Calculated properties

At the HSEsol level, ordered Rb0.5Na0.5PbBr3 (P4/mmm, No. 123) shows a theoretical smallest direct gap of 1.728 eV.
At the LDA level, ordered CdS0.5Se0.5 (P-4m2, No. 115) shows a theoretical smallest direct gap of 0.537 eV.